Calculated properties

crystal	method	remark	ΔE vs. the cubic diamond phase [meV atom⁻¹]
BC8 silicon	r2SCAN meta-GGA	-	188.2
fcc tin	LDA (VWN)	doubtful: it includes the strain energy of another functional's geometry	23.29